Simulation summary

[PET-OMAD-S (machine-learned potential)] SrAg2GaSn (Imm2), (010) surface, 6.7 Å film: surface energy σ = 0.8 J/m^2
[DFT-LDA] Zr3Al2(100) (#136), thickness t = 3.8 Å (remark: doubtful: it includes the strain energy of another functional's geometry): surface energy σ = 2.1 J/m^2